DFT results

[r2SCAN+SOC] Sc3Rh2Pt (P4/mmm, tetragonal) (remark: doubtful): density of states within about 0.2 eV of the Fermi level = 0.423 states/eV per atom
[HSE] IrSi (P21/c), (100) surface, 4.2 Å film: density of states within about 0.2 eV of the Fermi level = 0.165 states/eV per atom
[HSE] Ca4AuZn (P4/mmm, tetragonal): density of states within about 0.2 eV of the Fermi level = 0.606 states/eV per atom
[GGA-PBEsol] Y4HfRh5 (P4/mmm, tetragonal), (110) surface plane, 4.7 Å thick layer (remark: doubtful): density of states within about 0.2 eV of the Fermi level = 0.676 states/eV per atom
[LDA] CaRh2Al2 (P4/nmm, tetragonal): density of states within about 0.2 eV of the Fermi level = 0.375 states/eV per atom
[HSE] FeNi2 (Cmcm, orthorhombic): density of states within about 0.2 eV of the Fermi level = 0.247 states/eV per atom, spin polarisation near the Fermi level = -20.58 %, largest spin moment on one atom = 3.402 μB
[HSE] Ta5Mo (P-3m1, trigonal), (10-10) surface plane, 4.0 Å thick layer: density of states within about 0.2 eV of the Fermi level = 0.952 states/eV per atom
[HSE12s] IrCo2Al4 (R-3m, rhombohedral), (0001) surface plane, 19.4 Å thick layer: density of states within about 0.2 eV of the Fermi level = 0.546 states/eV per atom
[r2SCAN+SOC] L21 ZrCu2In, (110) surface plane, 6.7 Å thick layer: density of states within about 0.2 eV of the Fermi level = 0.621 states/eV per atom
[AM05] ScAuAg, (110) thin film, ≈7 Å thick, Ag → Pd substitution at the outermost Ag sites (remark: doubtful): density of states within about 0.2 eV of the Fermi level = 0.567 states/eV per atom
[vdW-DF2] LaRuPdSi2 (I-4m2), (100) surface, 10.3 Å film: density of states within about 0.2 eV of the Fermi level = 0.523 states/eV per atom
[r²SCAN] FeRh2Ge, (100) film, about 8 Å thick (on the ordered crystal's own axes): density of states within about 0.2 eV of the Fermi level = 0.628 states/eV per atom, spin polarisation near the Fermi level = -31.40 %, largest spin moment on one atom = 3.525 μB
[HSE] Fe3Al4 (I4/mmm), (100) surface, 4.5 Å film (remark: doubtful: the cells may be in different spin or electronic states, so their differences needn't come from the stated change): density of states within about 0.2 eV of the Fermi level = 0.307 states/eV per atom, spin polarisation near the Fermi level = -15.05 %, largest spin moment on one atom = 3.094 μB
[HSE] Ca2AgIn (Pmma, orthorhombic) (remark: doubtful): density of states within about 0.2 eV of the Fermi level = 0.505 states/eV per atom
[vdW-DF2] IrPt8 (I4/mmm, tetragonal), (110) surface plane, 5.9 Å thick layer: density of states within about 0.2 eV of the Fermi level = 1.656 states/eV per atom
[r²SCAN] ZrTi4 (I4/m, tetragonal), (100) surface plane, 13.1 Å thick layer: density of states within about 0.2 eV of the Fermi level = 1.328 states/eV per atom